First-principles data

orthorhombic Ga2MoTiGe2 [F222, orthorhombic]; r²SCAN; computed band gap E_g 0.00 eV
rhombohedral Nb11Ag3CaO30 [R3, rhombohedral]; r²SCAN; computed minimum vertical gap between the valence and conduction bands 2.54 eV
orthorhombic AuLuBaSe3 [Cmcm, orthorhombic]; HSE06; computed minimum vertical gap between the valence and conduction bands 2.20 eV
rhombohedral Np6AlO12 [R-3, rhombohedral]; r²SCAN; E_f -3.47 eV/atom
orthorhombic GaMg2NaTe4 [Pmn21, orthorhombic]; r²SCAN+rVV10; magnetic moment per atom 0.00 Bohr magnetons per atom
IrN3F3 [P212121]; r²SCAN+rVV10; computed band gap E_g 2.30 eV
monoclinic W2ZrO6 [P21/c, monoclinic], (11-1) facet; r²SCAN; vacuum work function 4.91 eV
tetragonal AlCd2AgO4 [I-4, tetragonal]; r²SCAN; E_f -1.60 eV/atom
orthorhombic FeAgSe2 [Pna21, orthorhombic]; r²SCAN; site magnetic moment (max.) 3.45 μ_B; saturation magnetisation μ_0M_s 0.00 T; energy change from FM to the most stable non-FM ordering -455 meV per magnetic atom
MnAl4 [Im-3m]; r²SCAN; E_f -0.01 eV/atom; vs experiment: MnAl4 (phase not stated): formation enthalpy = -20.6 kcal/mol (298 K)
Ag2Au4Ga3Al3O12 [C2/m]; HSE06; computed minimum vertical gap between the valence and conduction bands 1.90 eV; computed band gap with SOC 1.78 eV; volumetric mass density 8.89 g/cm³; energy relative to the most stable decomposition products 16 meV/atom
TlCuZn10S12 [P3]; r²SCANh; volumetric mass density 4.52 g/cm³